clean Ir(111), surface Ir atom (bonded to 9 Ir, and to Al of the adsorbate; level with the adsorbate-free surface's top heavy atom) beside the adsorbed product of the step AlHMe2 → AlMe2* + H*, coverage 0.98 per nm²
functional: PBEsol ΔSCF on r²SCAN+rVV10 geometries
remark: its lab check passed, but had no case like this; the product may have lower forms
EB(Ir 4f7/2) (EF = 0, calibrated to one experimental line): 60.31 eV
Ir 4f7/2 relative binding energy (substrate line set to zero): -0.49 eV